Relaxed structures from a DFT study of Co on Ga's site at the threading mixed (a+c) dislocation in GaN (P63mc)

They can include metastable forms and reference structures, such as a clean host or a free molecule. Learned potentials proposed many of the starting structures, and made any amorphous part.

The defect in the dipole's cell (CoGa335N336, charge +1, net moment 3 μB), relaxed in r2SCAN:
672
Lattice="19.2073 -19.3712 2.4399 18.9034 19.3712 -3.2153 0 0 10.3674" pbc="T T T"
N 16.953 11.998 -1.871
N 21.713 9.215 -1.771
N 20.169 11.985 -1.759
N 23.338 11.994 -1.792
N 15.473 14.852 -1.819
N 18.725 14.771 -1.665
Ga 13.678 10.164 -1.556
N 21.92 14.762 -1.64
Ga 28.057 7.443 -1.483
N 17.448 17.576 -1.454
Ga 26.455 10.161 -1.362
N 20.626 17.536 -1.44
Ga 16.893 10.12 -1.278
Ga 15.337 12.95 -1.324
Ga 24.917 7.428 -1.185
Ga 23.3 10.16 -1.175
Ga 24.939 12.915 -1.184
Ga 26.634 4.726 -1.098
Ga 18.548 7.351 -1.14
Ga 21.759 7.389 -1.079
Ga 20.115 10.134 -1.148
Ga 18.573 12.9 -1.133
Ga 21.774 12.907 -1.091
Ga 17.153 15.701 -1.009
Ga 20.339 4.614 -0.907
Ga 23.518 4.649 -0.926
Ga 20.359 15.672 -0.944
Ga 28.588 2.08 -0.778
Ga 25.455 1.911 -0.681
Ga 19.083 18.452 -0.723
Ga 35.326 0.976 -0.648
Ga 32.171 1.296 -0.641
Ga 19.141 1.822 -0.62
Ga 22.3 1.865 -0.624
Ga 30.318 -0.532 -0.521
N 32.517 4.78 -0.375
Ga 21.058 -0.928 -0.292
Ga 24.218 -0.892 -0.317
Ga 27.36 -0.814 -0.337
N 7.076 4.64 -0.286
Ga 12.849 0.539 -0.129
Ga 34.144 3.786 -0.141
N 10.352 4.575 -0.116
N 8.86 7.396 -0.067
Ga 26.212 -3.638 0.022
Ga 9.88 0.841 0.027
Ga 3.564 0.919 0.042
Ga 6.729 0.912 0.033
N 31.313 -4.389 0.117
N 10.524 10.208 0.095
Ga 29.486 -3.568 0.237
N 12.119 7.324 0.216
Ga 16.793 -3.799 0.316
Ga 5.44 3.695 0.256
Ga 8.652 3.664 0.326
N 13.717 4.408 0.401
N 29.679 4.736 0.367
Ga 7.209 6.468 0.448
N 13.723 10.18 0.417
N 28.006 7.443 0.458
Ga 11.925 3.575 0.554
Ga 10.427 6.412 0.636
N 15.331 7.283 0.589
N 26.416 10.172 0.582
N 15.374 12.972 0.644
Ga 31.275 -6.294 0.722
N 12.202 -4.771 0.726
N 16.918 10.124 0.688
Ga 15.4 -6.584 0.834
Co 31.219 3.987 0.782
N 26.629 4.688 0.846
N 18.569 7.331 0.824
N 24.906 7.412 0.762
N 20.118 10.134 0.809
N 23.284 10.164 0.776
N 18.573 12.918 0.827
N 24.897 12.941 0.765
N 10.644 -7.439 0.888
N 17.133 4.504 0.929
Ga 29.641 6.611 0.92
N 21.767 7.374 0.876
Ga 12.082 9.204 0.862
N 21.751 12.927 0.863
N 33.475 -1.638 0.985
N 23.538 4.622 1.026
Ga 13.673 6.288 1.015
N 17.132 15.729 0.952
N 20.323 15.704 1.012
Ga 13.849 -9.264 1.075
N 20.37 4.581 1.053
Ga 28.028 9.269 1.072
Ga 13.696 12.053 1.068
N 7.552 -7.392 1.24
Ga 13.845 -4.058 1.185
Ga 33.12 -3.531 1.232
N 28.616 1.991 1.172
Ga 15.277 9.173 1.186
N 19.039 18.493 1.23
Ga 12.277 -6.58 1.336
N 9.224 -4.667 1.266
N 35.336 1.038 1.314
N 32.178 1.425 1.306
N 19.171 1.779 1.339
N 22.334 1.834 1.333
N 25.49 1.876 1.279
Ga 26.511 6.534 1.344
Ga 16.933 11.982 1.346
N 30.298 -0.554 1.414
N 16.013 1.634 1.352
Ga 16.953 6.4 1.404
Ga 18.51 9.2 1.403
Ga 24.881 9.25 1.351
Ga 23.34 11.993 1.441
Ga 15.451 14.8 1.392
Ga 10.697 -9.236 1.51
N 6.158 -4.61 1.493
Ga 28.184 3.8 1.475
Ga 23.374 6.481 1.531
Ga 21.717 9.226 1.458
Ga 20.157 11.977 1.466
N 11.199 -1.985 1.56
N 24.247 -0.925 1.638
N 27.375 -0.86 1.615
Ga 15.61 3.507 1.589
Ga 20.191 6.451 1.553
Ga 18.703 14.745 1.556
Ga 21.902 14.746 1.589
N 8.055 -1.851 1.679
N 14.762 -1.369 1.702
N 17.906 -1.06 1.723
N 21.085 -0.966 1.665
Ga 35.143 -0.852 1.729
Ga 18.813 3.652 1.747
Ga 25.14 3.733 1.701
Ga 9.164 -6.502 1.782
Ga 10.829 -3.822 1.848
N 4.893 -1.833 1.753
N 12.833 0.569 1.801
Ga 22 3.698 1.777
N 34.122 3.883 1.802
Ga 17.429 17.533 1.77
Ga 20.6 17.512 1.787
N 23.036 -3.713 1.945
Ga 32.118 -0.572 1.864
N 19.876 -3.751 2.02
N 26.242 -3.678 1.984
N 3.588 0.942 1.997
N 6.753 0.939 1.987
N 9.895 0.882 1.978
Ga 27.123 1.013 2.002
Ga 30.285 1.37 1.981
N 23.063 -14.726 2.116
Ga 7.764 -3.708 2.131
Ga 17.671 0.828 2.105
Ga 20.804 0.908 2.082
Ga 23.96 0.947 2.054
Ga 33.842 2.021 2.11
N 19.889 -14.722 2.182
N 24.825 -11.97 2.247
N 21.624 -6.489 2.187
N 24.817 -6.462 2.169
Ga 4.629 -3.692 2.249
N 29.506 -3.564 2.182
Ga 14.654 0.576 2.247
N 5.465 3.719 2.214
N 21.626 -11.982 2.264
N 23.269 -9.227 2.257
N 26.487 -9.199 2.316
N 28.058 -6.402 2.32
N 16.772 -3.884 2.254
N 8.683 3.699 2.289
N 16.763 -14.656 2.374
N 18.47 -11.969 2.426
N 20.092 -9.248 2.356
N 18.474 -6.539 2.371
Ga 19.556 -1.886 2.44
Ga 22.716 -1.843 2.386
Ga 25.877 -1.801 2.38
Ga 29.04 -1.685 2.35
Ga 12.876 -1.397 2.403
Ga 9.703 -1.003 2.381
Ga 6.518 -0.931 2.445
N 7.232 6.488 2.409
Ga 19.602 -18.451 2.512
Ga 16.392 -2.036 2.531
Ga 3.345 -0.924 2.481
N 11.959 3.596 2.512
N 30.976 3.922 2.489
N 16.936 -9.256 2.618
N 10.464 6.431 2.602
Ga 21.47 -15.685 2.715
N 15.325 -11.935 2.75
N 31.342 -6.292 2.7
Ga 21.493 -4.624 2.688
Ga 24.668 -4.589 2.666
Ga 11.562 1.7 2.711
Ga 2.041 1.846 2.723
Ga 5.21 1.85 2.704
Ga 8.383 1.818 2.72
Ga 18.327 -15.676 2.825
Ga 23.221 -12.909 2.846
Ga 23.238 -7.374 2.841
N 15.34 -6.56 2.772
Ga 27.925 -4.504 2.792
Ga 32.695 4.754 2.831
N 12.118 9.198 2.835
Ga 20.06 -12.919 2.934
Ga 21.697 -10.155 2.933
Ga 24.874 -10.128 2.907
Ga 20.089 -7.41 2.948
Ga 26.442 -7.331 2.897
Ga 18.39 -4.683 2.857
Ga 7.098 4.613 2.936
N 29.55 6.556 2.851
Ga 28.084 -10.115 3.032
N 13.786 -9.238 3.015
N 13.727 -3.782 3.004
N 13.736 6.298 2.993
N 27.973 9.245 3.014
N 13.718 12.067 3.041
Ga 18.553 -10.161 3.114
Ga 29.678 -7.275 3.135
Ga 10.358 4.531 3.096
Ga 8.85 7.379 3.149
Ga 16.934 -12.88 3.169
N 12.203 -11.89 3.216
Ga 16.97 -7.438 3.234
N 33.115 -3.523 3.188
N 15.308 9.172 3.158
N 12.213 -6.528 3.276
Ga 15.319 -4.72 3.329
N 26.455 6.489 3.289
N 24.854 9.232 3.298
Ga 10.489 10.192 3.307
N 16.953 11.996 3.313
Ga 15.414 -10.141 3.447
Ga 31.369 -4.433 3.355
N 28.093 3.748 3.394
N 16.98 6.379 3.37
Ga 12.079 7.298 3.426
N 18.525 9.196 3.365
N 21.712 9.215 3.412
N 20.17 11.985 3.424
N 23.338 11.994 3.392
N 15.476 14.846 3.364
N 10.639 -9.209 3.451
N 15.542 3.52 3.525
N 20.183 6.427 3.51
N 23.342 6.448 3.482
N 18.726 14.769 3.519
N 21.92 14.762 3.543
Ga 13.821 -12.817 3.589
N 25.073 3.681 3.648
Ga 13.758 4.418 3.639
Ga 29.624 4.815 3.613
Ga 13.678 10.163 3.628
Ga 13.841 -7.439 3.672
N 9.104 -6.465 3.725
N 35.103 -0.813 3.68
N 18.771 3.621 3.706
N 21.951 3.655 3.731
Ga 28.034 7.47 3.712
N 20.626 17.535 3.744
N 17.449 17.572 3.729
N 10.734 -3.74 3.783
N 32.081 -0.553 3.795
Ga 15.296 7.29 3.8
Ga 26.449 10.169 3.823
Ga 12.272 -10.097 3.88
N 30.295 1.402 3.93
Ga 16.893 10.119 3.906
Ga 15.338 12.948 3.86
Ga 12.35 -4.725 3.971
N 20.755 0.86 4.036
N 23.908 0.896 4.01
N 27.087 0.977 3.961
Ga 18.547 7.351 4.044
Ga 24.909 7.43 4
Ga 20.114 10.134 4.036
Ga 23.298 10.161 4.009
Ga 24.937 12.917 4
Ga 10.709 -7.412 4.132
N 7.699 -3.661 4.077
N 17.623 0.788 4.055
N 33.837 2.096 4.053
Ga 17.084 4.555 4.142
Ga 26.6 4.724 4.1
Ga 21.756 7.39 4.105
Ga 18.573 12.899 4.051
Ga 21.774 12.908 4.093
N 4.578 -3.655 4.201
Ga 33.461 -1.728 4.201
N 14.618 0.548 4.18
Ga 17.154 15.698 4.175
Ga 20.359 15.671 4.239
N 22.668 -1.893 4.34
N 25.834 -1.849 4.335
N 28.976 -1.744 4.3
N 12.824 -1.327 4.339
N 9.644 -0.952 4.341
Ga 20.334 4.614 4.277
Ga 23.505 4.649 4.26
N 19.507 -1.939 4.395
N 3.294 -0.884 4.435
N 6.46 -0.885 4.401
Ga 28.585 2.088 4.415
N 19.62 -18.419 4.469
Ga 7.578 -7.389 4.479
Ga 9.253 -4.689 4.509
N 16.39 -2.114 4.482
Ga 35.336 0.973 4.538
Ga 25.453 1.91 4.507
Ga 19.083 18.451 4.46
N 21.444 -4.664 4.641
N 24.644 -4.62 4.626
Ga 32.207 1.264 4.553
Ga 15.987 1.711 4.574
Ga 19.141 1.822 4.564
Ga 22.299 1.864 4.56
N 21.487 -15.661 4.668
Ga 6.152 -4.624 4.728
Ga 30.316 -0.506 4.68
N 11.499 1.783 4.669
N 1.992 1.887 4.677
N 5.164 1.89 4.659
N 8.343 1.865 4.676
N 18.331 -15.64 4.774
N 23.23 -12.892 4.8
N 23.219 -7.388 4.796
N 18.314 -4.74 4.802
N 27.922 -4.546 4.762
Ga 11.147 -2.07 4.793
Ga 27.358 -0.814 4.85
N 32.546 4.763 4.766
N 20.052 -12.902 4.883
N 21.682 -10.152 4.884
N 24.88 -10.123 4.865
N 20.045 -7.429 4.896
N 26.448 -7.343 4.86
Ga 8.024 -1.883 4.905
Ga 14.734 -1.285 4.939
Ga 17.884 -0.997 4.945
Ga 21.058 -0.929 4.892
Ga 24.218 -0.894 4.867
N 7.077 4.64 4.898
N 28.109 -10.113 4.998
Ga 4.865 -1.855 4.981
Ga 34.171 3.782 5.038
N 16.907 -12.856 5.111
N 18.517 -10.16 5.059
N 29.716 -7.288 5.109
Ga 12.849 0.539 5.054
N 10.352 4.575 5.067
N 8.861 7.396 5.116
Ga 18.088 -17.505 5.23
N 16.902 -7.466 5.177
Ga 23.01 -3.681 5.172
Ga 26.213 -3.638 5.207
Ga 9.88 0.841 5.21
Ga 3.565 0.918 5.226
Ga 6.73 0.912 5.217
Ga 23.103 -14.753 5.345
N 15.201 -4.809 5.267
N 31.315 -4.392 5.3
Ga 19.863 -3.711 5.253
N 10.524 10.208 5.279
Ga 19.95 -14.756 5.416
N 15.36 -10.148 5.388
Ga 21.624 -6.463 5.419
Ga 24.801 -6.435 5.395
Ga 29.493 -3.569 5.425
Ga 5.442 3.695 5.44
N 12.119 7.324 5.4
N 13.765 -12.802 5.534
Ga 21.661 -11.992 5.497
Ga 24.838 -11.979 5.472
Ga 23.276 -9.217 5.487
Ga 26.474 -9.194 5.538
Ga 28.022 -6.383 5.539
Ga 16.794 -3.798 5.5
Ga 8.652 3.664 5.51
N 29.566 4.803 5.518
Ga 16.858 -14.7 5.611
Ga 20.122 -9.238 5.592
N 13.765 -7.474 5.612
Ga 18.498 -6.507 5.612
N 13.717 4.408 5.585
Ga 7.209 6.468 5.632
N 13.723 10.181 5.601
Ga 18.529 -11.984 5.664
Ga 11.926 3.575 5.738
N 27.996 7.466 5.651
N 12.202 -10.126 5.82
Ga 10.428 6.412 5.819
N 15.33 7.283 5.773
N 26.411 10.18 5.767
N 15.374 12.971 5.828
Ga 16.99 -9.258 5.859
Ga 31.275 -6.295 5.906
N 12.203 -4.767 5.909
Ga 31.208 4.047 5.903
N 24.899 7.417 5.945
N 16.918 10.124 5.872
N 24.896 12.944 5.949
Ga 15.415 -11.952 5.992
Ga 15.4 -6.581 6.017
N 26.607 4.689 6.041
N 18.568 7.331 6.008
Ga 12.082 9.204 6.046
N 20.117 10.135 5.993
N 23.281 10.166 5.96
N 18.573 12.918 6.011
N 21.75 12.928 6.046
N 10.642 -7.432 6.072
N 17.132 4.504 6.113
Ga 29.622 6.615 6.12
N 21.764 7.374 6.06
N 17.132 15.729 6.136
N 33.474 -1.653 6.163
N 20.367 4.581 6.237
N 23.53 4.622 6.212
Ga 13.673 6.288 6.199
N 20.323 15.704 6.196
Ga 13.849 -9.258 6.26
Ga 28.023 9.281 6.263
Ga 13.696 12.053 6.252
N 7.551 -7.388 6.423
N 9.223 -4.664 6.449
Ga 13.846 -4.055 6.369
Ga 33.124 -3.537 6.417
N 28.639 2.024 6.365
Ga 15.277 9.173 6.37
N 19.039 18.494 6.414
Ga 12.282 -11.907 6.467
Ga 12.277 -6.576 6.52
N 35.346 1.03 6.497
N 32.222 1.348 6.486
N 16.013 1.634 6.536
N 19.171 1.779 6.523
N 22.335 1.833 6.517
N 25.495 1.876 6.463
Ga 26.504 6.539 6.527
Ga 24.879 9.253 6.536
Ga 16.933 11.982 6.529
N 30.291 -0.532 6.604
Ga 28.204 3.849 6.65
Ga 16.953 6.4 6.588
Ga 18.51 9.2 6.587
Ga 21.716 9.227 6.642
Ga 23.339 11.994 6.625
Ga 15.451 14.8 6.576
Ga 10.693 -9.227 6.694
N 6.158 -4.608 6.676
N 11.199 -1.984 6.744
Ga 20.19 6.451 6.737
Ga 23.372 6.482 6.716
Ga 20.157 11.978 6.65
Ga 18.703 14.745 6.74
N 21.085 -0.967 6.849
N 24.246 -0.925 6.821
N 27.374 -0.853 6.799
Ga 15.61 3.507 6.773
Ga 21.902 14.747 6.772
N 4.893 -1.833 6.937
N 8.055 -1.85 6.863
N 14.762 -1.37 6.886
N 17.905 -1.06 6.907
Ga 35.14 -0.857 6.91
Ga 18.812 3.651 6.931
Ga 25.134 3.733 6.886
Ga 9.162 -6.499 6.966
Ga 10.829 -3.82 7.032
N 12.833 0.569 6.984
Ga 21.997 3.698 6.961
N 34.145 3.868 6.97
Ga 17.429 17.535 6.953
Ga 20.6 17.513 6.971
N 23.036 -3.713 7.129
Ga 32.114 -0.583 7.05
N 18.039 -17.456 7.183
N 19.877 -3.752 7.204
N 26.243 -3.675 7.168
N 3.589 0.942 7.181
N 6.754 0.939 7.171
N 9.895 0.883 7.162
Ga 23.964 0.947 7.238
Ga 27.143 1.026 7.179
Ga 30.341 1.442 7.203
N 23.065 -14.726 7.299
Ga 7.764 -3.707 7.315
Ga 17.671 0.827 7.289
Ga 20.805 0.908 7.266
Ga 33.843 2.014 7.291
N 19.895 -14.721 7.365
N 21.628 -11.981 7.447
N 24.826 -11.97 7.43
N 23.269 -9.226 7.441
N 21.624 -6.489 7.371
N 24.818 -6.461 7.353
N 16.772 -3.884 7.437
Ga 4.628 -3.691 7.433
N 29.509 -3.56 7.366
Ga 14.654 0.575 7.431
N 5.466 3.719 7.398
N 20.093 -9.247 7.539
N 26.487 -9.198 7.5
N 28.058 -6.4 7.504
Ga 29.041 -1.675 7.529
N 8.683 3.699 7.472
N 16.778 -14.653 7.552
N 18.473 -11.968 7.609
N 18.475 -6.539 7.555
Ga 19.556 -1.886 7.624
Ga 22.716 -1.843 7.569
Ga 25.879 -1.796 7.564
Ga 12.875 -1.396 7.586
Ga 9.703 -1.002 7.565
Ga 6.518 -0.93 7.629
N 7.232 6.488 7.592
Ga 19.605 -18.453 7.696
Ga 16.391 -2.037 7.715
Ga 3.345 -0.924 7.664
N 11.959 3.597 7.696
N 31.113 3.736 7.716
N 16.937 -9.257 7.802
Ga 24.669 -4.587 7.849
N 10.464 6.431 7.786
Ga 21.474 -15.685 7.898
N 15.332 -11.939 7.935
N 31.342 -6.291 7.884
Ga 21.493 -4.624 7.872
Ga 11.562 1.7 7.894
Ga 2.042 1.846 7.907
Ga 5.21 1.85 7.888
Ga 8.383 1.818 7.903
Ga 18.336 -15.676 8.009
Ga 23.222 -12.909 8.03
Ga 23.238 -7.373 8.025
N 15.341 -6.561 7.956
Ga 18.39 -4.684 8.041
Ga 27.927 -4.5 7.975
N 12.118 9.199 8.019
Ga 20.063 -12.919 8.118
Ga 21.698 -10.154 8.117
Ga 24.875 -10.127 8.091
Ga 20.09 -7.41 8.132
Ga 26.443 -7.33 8.08
Ga 7.098 4.613 8.12
Ga 32.709 4.684 8.052
N 29.57 6.514 8.061
Ga 28.085 -10.114 8.216
N 13.788 -9.239 8.199
N 13.728 -3.782 8.189
N 13.736 6.298 8.177
N 27.979 9.233 8.203
N 13.718 12.068 8.225
Ga 18.555 -10.161 8.299
Ga 29.679 -7.274 8.319
Ga 10.358 4.532 8.28
Ga 8.85 7.379 8.333
N 15.308 9.173 8.342
Ga 16.942 -12.883 8.355
N 12.205 -11.896 8.405
Ga 16.97 -7.439 8.418
N 33.117 -3.525 8.374
N 12.214 -6.528 8.46
Ga 15.319 -4.721 8.513
Ga 31.369 -4.43 8.539
N 26.459 6.49 8.468
N 18.525 9.196 8.549
N 24.856 9.231 8.482
Ga 10.489 10.193 8.49
Ga 15.416 -10.141 8.633
N 10.639 -9.208 8.635
N 28.163 3.781 8.611
N 16.981 6.379 8.554
Ga 12.08 7.298 8.61
N 15.543 3.52 8.709
Ga 29.807 4.717 8.729
N 20.185 6.427 8.694
N 23.346 6.448 8.667
Ga 13.833 -12.809 8.775
N 25.094 3.685 8.834
Ga 13.758 4.419 8.823
Ga 13.842 -7.44 8.856
N 9.105 -6.464 8.909
N 35.104 -0.812 8.862
N 18.774 3.621 8.89
N 21.958 3.657 8.916
N 10.735 -3.74 8.967
N 32.086 -0.555 8.987
Ga 15.296 7.29 8.983
Ga 12.272 -10.099 9.063
N 27.083 0.98 9.137
N 30.267 1.335 9.136
Ga 12.35 -4.725 9.155
N 17.623 0.788 9.238
N 20.755 0.86 9.219
N 23.908 0.897 9.193
N 33.825 2.096 9.242
Ga 10.71 -7.411 9.316
N 7.699 -3.66 9.261
Ga 17.086 4.555 9.326
N 4.578 -3.654 9.384
Ga 33.464 -1.723 9.385
N 14.618 0.548 9.364
N 22.668 -1.892 9.524
N 25.834 -1.848 9.519
N 28.968 -1.765 9.486
N 12.823 -1.326 9.522
N 9.644 -0.952 9.524
N 19.506 -1.939 9.578
N 3.293 -0.883 9.619
N 6.46 -0.885 9.585
N 19.623 -18.421 9.652
Ga 7.576 -7.384 9.664
Ga 9.253 -4.688 9.693
N 16.39 -2.114 9.666
N 21.444 -4.664 9.824
N 24.643 -4.62 9.809
Ga 15.988 1.711 9.758
N 5.164 1.89 9.842
N 21.49 -15.661 9.852
Ga 6.151 -4.622 9.912
N 27.918 -4.551 9.946
N 11.499 1.783 9.853
N 1.99 1.887 9.86
N 8.342 1.865 9.86
N 18.339 -15.643 9.958
N 23.231 -12.892 9.984
N 24.88 -10.123 10.048
N 23.219 -7.388 9.979
N 26.447 -7.345 10.044
N 18.314 -4.741 9.986
Ga 11.148 -2.07 9.977
N 20.054 -12.903 10.067
N 21.682 -10.152 10.068
N 20.045 -7.43 10.079
Ga 8.024 -1.882 10.089
Ga 14.734 -1.285 10.123
Ga 17.884 -0.998 10.129
N 18.517 -10.162 10.243
N 28.11 -10.113 10.182
Ga 4.865 -1.854 10.165
N 16.911 -12.861 10.296
N 29.716 -7.288 10.293
Ga 18.09 -17.507 10.413
N 16.901 -7.47 10.361
Ga 19.862 -3.712 10.436
Ga 23.01 -3.681 10.356
Ga 23.104 -14.753 10.529
N 15.201 -4.812 10.45
Ga 19.953 -14.756 10.6
N 15.358 -10.159 10.573
Ga 21.624 -6.463 10.603
Ga 24.8 -6.435 10.579
N 13.77 -12.849 10.716
Ga 21.661 -11.992 10.681
Ga 24.838 -11.979 10.656
Ga 23.276 -9.217 10.67
Ga 26.474 -9.195 10.722
Ga 28.021 -6.385 10.722
Ga 16.861 -14.707 10.794
Ga 18.53 -11.985 10.849
Ga 20.121 -9.238 10.776
N 13.766 -7.478 10.796
Ga 18.497 -6.509 10.795
N 12.207 -10.138 11.002
Ga 16.988 -9.264 11.043
Ga 15.409 -11.968 11.175
Ga 12.291 -11.925 11.643
N 18.034 -17.457 12.367
